Simulation summary

zinc-blende SiGe (space group F-43m), Re on Si's site, an ordered alloy, charge +1, spin 1, about Td symmetry, nucleus: Si with 4 Ge at 2.40 to 2.41 Å, 3.96 Å from the atom with the most spin, mean of 12 alike / PBEsol on HSE06 geometries (remark: another electronic state than HSE06's; not a gapped ground state in this method; the isotropic part lacks core polarization) / isotropic ²⁹Si hyperfine coupling a -7.22 MHz / axial ²⁹Si hyperfine coupling b (A∥ = a + 2b) -0.74 MHz
Mo (space group Im-3m), substitutional Al-P pair (both on Mo sites), 108-site supercell, 5.22 Å apart on lattice sites 5.23 Å apart, no shared host neighbours / PBEsol on rescaled r2SCAN geometries (remark: the same calculation in r2SCAN missed its lab check on indium's pairs in Cu and Ag; may not be converged with the k-mesh) / binding energy (positive if they attract) 0.031 eV
Si, pair made of a substitutional Se dopant and a substitutional Ge dopant (Se_Si–Ge_Si), overall spin moment 1 μB when the defect charge is +1, 0 μB when it is 0 / HISS (remark: such values missed their lab check) / relaxation energy (charge +1, from the geometry of charge 0) 0.02 eV / Huang Rhys factor (charge +1, from the geometry of charge 0) 0.53 / effective phonon energy (charge +1, along the +1/0 configuration coordinate) 36 meV / relaxation energy (charge 0, from the geometry of charge +1) 0.02 eV / Huang Rhys factor (charge 0, from the geometry of charge +1) 0.52 / effective phonon energy (charge 0, along the +1/0 configuration coordinate) 36 meV
AlH(CH3)2* → AlH(CH3)* + CH3* on acac-precovered (2.4 nm⁻²) Al/Ni-terminated NiAl(110), 1.64 nm² cell, acac: acetylacetonate / rev-vdW-DF2 / Al-C distance in the transition state (breaking bond) 2.72 Å / magnitude of the transition state's imaginary frequency (rigid slab) 111 cm-1 / net Bader charge on the adsorbate in the transition state -0.05 e / zero-point correction to the forward barrier -0.01 eV
amorphous In-Ga-Zn-O (In:Ga:Zn = 1:3:6), O atom (bonded to 2 Ga and 2 Zn; 3.71 Å from the defect) at interstitial H (charge +1; as a hydroxyl; nearest metals Ga at 2.4 Å, Ga at 2.5 Å, Zn at 2.6 Å, Zn at 2.7 Å and Ga at 2.9 Å) / LAK on r2SCAN geometries (remark: such values missed their lab check; a learned potential made the glass) / quadrupole coupling C_Q of ¹⁷O 3.74 MHz
bare Rh(111), ordered monolayer of the phosphonic acid C8H19O3P (R-PO(OH)2 → RPO3H* + ½ H2, R = octyl) / optB88-vdW on rev-vdW-DF2 geometries (remark: this kind of calculation missed its lab check) / packing density with the lowest energy per molecule (out of 3.22, 4.02 and 4.6) 4.02 molecules/nm²
bare C54-TiSi2(001), C atom (bonded to 3 H and Si; one of 3 alike) of intact adsorbed SiMe3(OMe), coverage 0.64 per nm² / r2SCAN ΔSCF on r2SCAN+rVV10 geometries (remark: its lab check passed, but had no case like this; the thin slab distorts; the surface is metastable, as it has a lower form; at best metastable, as a reacted form is lower; a bond of the surface opens; the hole is probably overscreened in this small cell) / core-level C 1s binding energy (from the Fermi level, calibrated to one measured line) 284.95 eV
gaseous Rh(CO)3, name: tricarbonylrhodium / G0W0@ωB97X-D3(BJ)//ωB97X-D3(BJ) (remark: not checked against measurements) / binding energy of occupied level 13 (counted from the highest, with levels of like energy grouped) 16.9 eV / binding energy of occupied level 14 (counted from the highest, with levels of like energy grouped) 19.3 eV / binding energy of occupied level 15 (counted from the highest, with levels of like energy grouped) 19.6 eV / binding energy of occupied level 16 (counted from the highest, with levels of like energy grouped) 35.2 eV
m-ZrO2, Ni incorporated on the Zr sublattice (Ni_Zr), charge 0, spin 1, about C1 symmetry, nucleus: Ni with 6 O at 1.86 to 2.18 Å, part of the defect and with the most spin / r2SCAN on HSE06 geometries (remark: not checked against measurements; a lower, rearranged state exists) / quadrupole coupling eQVzz/h of ⁶¹Ni -25.1 MHz
reaction HfCpCl3* + SiI3* → HfCpCl2* + SiClI3* on Si-terminated HfSi(210) (axes b < c < a) / harmonic transition-state theory on r2SCAN+rVV10//rev-vdW-DF2 (remark: the same calculation in rev-vdW-DF2 missed its lab check on barriers; an adsorbate has partly split; the barrier may be too low, as DFT didn't follow the whole path) / log10 of the forward rate constant in s⁻¹ (200 °C, per site at unit coverages) -6.5 / log10 of the forward rate constant in s⁻¹ (300 °C, per site at unit coverages) -3.0 / log10 of the forward rate constant in s⁻¹ (400 °C, per site at unit coverages) -0.5
organosilicate glass (SiCOH) with one methyl group to each Si (modelled as Si22C22O33H66), reaction Si-CH3 + CH3OH → Si-OCH3 + CH4 of one molecule with one Si-CH3 bond, at one 1.84 Å bond picked for a low transition state, with the attacked Si bonded to 3 O and 1 C, and the leaving C to 3 H and 1 Si at angles of 111°, 111° and 112° to the bond / r2SCAN on r2SCAN+rVV10 geometries (remark: barely checked against measurements; the glass is a bond-switching model; probably about 0.2 eV too low, to judge by coupled cluster on molecules) / transition-state energy (relative to the free gas and the empty glass) 1.79 eV / activation barrier (from the molecule's lowest state beside the bond) 2.07 eV
H interstitial near the Si(111) interface with Si3N4, bonded to 2 Si (charge +1) or 1 Si (charge -1), 4.1 Å into Si from interface 2 / r²SCAN (remark: one site in one model; the same calculation in HSE06 missed its lab check) / transition level above valence band of Si (+1/0) 0.55 eV
amorphous Ga-Zn mixed oxide with a molar Ga-to-Zn ratio of 1:2, O atom (bonded to 1 Ga and 2 Zn at 1.82 to 1.97 Å), pristine, quenched model 6 / LAK on r2SCAN geometries (remark: such values missed their lab check; a learned potential made the glass) / quadrupole coupling C_Q of ¹⁷O 3.53 MHz
substitutional Hf at a top-layer Sc site of the Sc-terminated ScSi(010) surface, axes c < a < b / BEEF-vdW on rescaled rev-vdW-DF2 geometries (remark: the same calculation in rev-vdW-DF2 missed its lab check on pure metals; run without spin, though it may be magnetic; reference state: run without spin, though it may be magnetic) / segregation energy (from the like site 4.8 Å deep, negative if this site is favored) 0.78 eV
Ag, pair made of the vacancy and a substitutional Ga dopant (Vac_Ag–Ga_Ag), at the global minimum of its migration energy profile / GGA-PBEsol (remark: this method missed its lab check) / relaxation volume -6.8 Å³
bare (111)-oriented iridium surface, ordered monolayer of the phosphonic acid C8H19O3P (R-PO(OH)2 → RPO3* + H2, R = octyl), areal density 5.24 nm⁻², 1-molecule supercell / optB88-vdW on rev-vdW-DF2 geometries (remark: this kind of calculation missed its lab check; such changes were mostly too negative; noisy by about 0.05 eV) / change in work function on coating -1.99 eV
amorphous In-Ga mixed oxide with a molar In-to-Ga ratio of 2:1, O atom (of a hydroxyl; neighbours In at 2.17 Å (which has 6 O), In at 2.20 Å (6 O), In at 2.44 Å (6 O); H at 1.020 Å; 1.02 Å from the defect) at interstitial H (charge +1; as a hydroxyl; nearest metals In at 2.5 Å, In at 2.6 Å, In at 2.8 Å, Ga at 2.8 Å and In at 3.1 Å) / r²SCAN (remark: not checked against measurements; a learned potential made the glass; without the cell's charged background, about 0.2 eV higher per unit of positive charge; with the core hole its sign may differ) / initial-state O 1s binding-energy shift (relative to its element's mean in the defect-free film) 0.69 eV / initial-state O 1s binding-energy shift (relative to the same atom without the defect) 1.32 eV
gas-phase ion-pair formation e⁻ + MnEt(CO)4 → MnEt(CO)3⁻ + CO⁺ + e⁻ / B2GP-PLYP-D3(BJ)//ωB97X-D3(BJ) (remark: not checked against measurements; the double hybrid and the other functionals disagree; spin-contaminated) / thermochemical threshold energy at 0 K 15.18 eV
reaction [TaO(OH)3(H2O)2] + C5H9NO4 ⇌ [Ta(C5H8NO4)(OH)4(H2O)] + H2O in aqueous solution, ligand, in any protonation state: L-glutamate / ωB97M-V/SMD//B3LYP-D4 with no outer waters (remark: not checked against measurements, and ωB97M-V/SMD's mean absolute error on binding constants is 9.3 log units) / log10 of the equilibrium constant at 25 °C 3.5 / standard Gibbs energy of reaction at 25 °C -20.0 kJ/mol
m-HfO2(010) clad between Mo(110) electrode layers, O atom (bonded to 1 Al at 1.93 Å, 2 Hf at 2.10 to 2.16 Å and 1 Mo at 2.33 Å; bonded to the added Al; 1.6 Å into the monoclinic HfO2(010) from the electrode's outer plane) at Al on Mo's site (in the electrode's outer plane) in a stack / LAK ΔSCF on r2SCAN geometries (remark: atoms' shifts narrowly missed their lab check; one small model of the interface; the oxide's binding energies are probably too high) / core-level O 1s binding energy (from the Fermi level, calibrated to one measured line) 530.85 eV
α-cristobalite SiO2(101) with 4.9 single silanols per nm², band of the N-N stretch of NH2 bonded to N (one mode per cell) at the reacting site after the step O-MoCl4* + N2H4 → O-MoCl3(NHNH2)* + HCl (earlier: MoCl5 binds at O-H and loses Cl as HCl), 1.6 nm² cell / rev-vdW-DF2 (remark: the product may have lower forms) / mean length of the stretching bonds 1.344 Å
cubic BAs (space group F-43m), Er on B's site, with the pure elements as reservoirs / HSE (remark: not converged with the cell's size; the guest's 4f shell is frozen; not checked against measurements) / formation energy with Fermi level at valence band top (charge +1) 3.41 eV
In2O3 with an amorphous structure, O atom (neighbours In at 2.10 Å (which has 5 O), In at 2.15 Å (5 O), In at 2.17 Å (6 O), In at 2.18 Å (6 O)), no defects, quench #6, broadening = 1 eV, energy calibrated to expt. ZnO peak / LAK with a full core hole on r2SCAN geometries (remark: not checked against measurements; a learned potential made the glass) / peak cross-section of the O K-edge absorption (1st of 4 peaks) 1.22 Mb / peak cross-section of the O K-edge absorption (2nd of 4 peaks) 0.58 Mb / peak cross-section of the O K-edge absorption (3rd of 4 peaks) 0.63 Mb / peak cross-section of the O K-edge absorption (4th of 4 peaks) 0.40 Mb
ordered Mg0.125Zn0.875Se (space group F-43m), interstitial Pt atom (Pt_i), atomically ordered alloy / G₀W₀@r2SCAN + r2SCAN relaxation energies (remark: a lower state may be missing; spin-orbit coupling matters here, and is left out; less sure for a partly filled d or f shell; the host's gap may be too narrow; not converged with the cell's size; not checked against measurements) / transition level above valence band (+1/0) 0.88 eV